compound	space group	system	observed	method	remark	result
NbV2Rh3	P4/mmm	-	-	DFT (r2SCAN)	-	average volume per atom 14.1 Å³/atom
NiNbP2	P6_3/mmc	on the lattice of NiMoP2	-	DFT (r2SCAN)	-	ρ(300 K) 14.0 uOhm cm
Ru3Ir	Pmm2	-	-	DFT (r2SCAN)	doubtful	mean Fermi speed 5.641 10⁵ m/s
Ta3Si	I4/mmm	-	Ta3Si (P42/n): formation enthalpy -36.9 kcal/mol (298 K)	SevenNet-0 (machine-learned potential)	-	enthalpy of formation -0.17 eV per atom